DFT results

monoclinic Rb2MnCr2Se6 (C2/m, monoclinic) was studied in r2SCAN+rVV10, where its formation energy equals -1.02 eV/atom. Within r2SCAN, tetragonal Ca5Ga2Ge (I4/mcm, tetragonal) is found to have a formation energy of -0.52 eV/atom. Within r2SCAN+rVV10, rhombohedral La8Sb4AsSe3 (R-3m, rhombohedral) is found to have a formation energy of -1.85 eV/atom. Mg6In5Bi (Immm) was studied in r2SCAN, where its formation energy equals -0.12 eV/atom. orthorhombic LaInAl3 (Imma, orthorhombic) was studied in r2SCAN, where its formation energy equals -0.40 eV/atom. Within r2SCAN+rVV10, rhombohedral SrLaCu2 (R3m, rhombohedral) is found to have a formation energy of -0.05 eV/atom. Within r2SCAN, hexagonal La5Sn3Se (P63/mcm, hexagonal) is found to have a formation energy of -1.24 eV/atom. Within r2SCAN, tetragonal SrRhGa (P4/nmm, tetragonal) is found to have a formation energy of -0.70 eV/atom.